Calculated properties

formula, symmetry, case, theory, layer spacing in the crystal [Å], shortest contact between layers [Å]
CuSbSe2, Pm, -, r2SCAN+rVV10, 3.70, 3.23
Ta3SeBr7, No. 156, -, r2SCAN+rVV10, 6.46, 3.55
NiTeSe, No. 8, -, r2SCAN+rVV10, 5.42, 3.14
GeS, Pnma, -, r2SCAN+rVV10, 5.29, 3.38
NiBi3Te, P21/m, -, r2SCAN+rVV10, 8.20, 3.55
Nb3SeICl6, No. 156, -, r2SCAN+rVV10, 6.34, 3.50
SnTaSe4, No. 12, -, r2SCAN+rVV10, 6.05, 3.59
AuSO4 (gold(II) sulfate), No. 2, -, r2SCAN+rVV10, 4.31, 2.89
CaV2O2F8, No. 12, -, r2SCAN+rVV10, 6.67, 2.70
AuNb2Se6, C2/m, -, r2SCAN+rVV10, 6.21, 3.56
C2H7CeO8S, No. 2, -, r2SCAN+rVV10, 8.02, 1.73
UOBr2, No. 8, -, r2SCAN+rVV10, 7.27, 3.81
TiSbS4, No. 12, -, r2SCAN+rVV10, 5.82, 3.52
AmI5, No. 8, -, r2SCAN+rVV10, 6.62, 3.81
TaPdSe5, Cmcm, -, r2SCAN+rVV10, 6.36, 3.78
La2Te5, No. 63, -, r2SCAN+rVV10, 22.55, 4.34
MnIBr4, No. 15, -, r2SCAN+U+rVV10, 8.01, 3.68
Ni2IrSe6, No. 12, -, r2SCAN+rVV10, 5.00, 3.25
Ca3Rh, Cmcm, -, r2SCAN+rVV10, 6.25, 3.93
Nb3SBr3Cl4, No. 156, -, r2SCAN+rVV10, 6.21, 3.46
BaHgMnBr4, No. 11, -, r2SCAN+U+rVV10, 8.78, 3.54
C6H8O4Zn, No. 2, -, r2SCAN+rVV10, 10.91, 2.37
C6H8Li2O4, P-1, -, r2SCAN+rVV10, 11.45, 2.24
CoFeSe2, No. 115, -, r2SCAN+rVV10, 5.55, 3.72
Ca(NH3)2(BH4)2 (calcium borohydride diammoniate), No. 60, -, r2SCAN+rVV10, 6.02, 2.25
C14H14CoN8O2, P21/c, -, r2SCAN+rVV10, 11.45, 2.35
Sr2NiSi, No. 160, -, r2SCAN+rVV10, 8.22, 4.69
Ba2IrAl, No. 160, -, r2SCAN+rVV10, 8.87, 5.00
CuNb2S6, C2/m, -, r2SCAN+rVV10, 5.91, 3.42
SrSbTe2F, No. 129, -, r2SCAN+rVV10, 15.39, 3.66
Sr6IrAu, No. 12, -, r2SCAN+rVV10, 6.45, 4.39
TaSe2, P63/mmc, layer: kind 1 of 2, r2SCAN+rVV10, 6.34, 3.64